Simulation summary

## WMoS4, In substituting for Mo in a sheet, under +1% of biaxial strain in its plane, 16.7% In
DFT (PBE) results
calculated maximum bandgap in the neighbourhood of the Fermi energy: 0.734 eV
calculated energy gap between occupied and unoccupied states: 0.111 eV

## In4GaPAs4 (I-4m2)
DFT (PBEsol) results
remark: doubtful
polycrystalline shear modulus in the Voigt-Reuss-Hill approximation: 28.59 GPa
polycrystalline Young's modulus (Hill): 73.99 GPa
elastic stiffness coefficient c11: 102.0 GPa
elastic stiffness coefficient c12: 30.02 GPa
elastic stiffness coefficient c13: 46.79 GPa
elastic stiffness coefficient c33: 86.99 GPa